LaCo₂Ga₃ [Cmcm] | r2SCAN | resistivity times mean free path along worst axis 54.6 ×10⁻¹⁶ Ω m²
Ti3VNi2 [Pmma] | r2SCAN | resistivity times mean free path along worst axis 27.1 ×10⁻¹⁶ Ω m²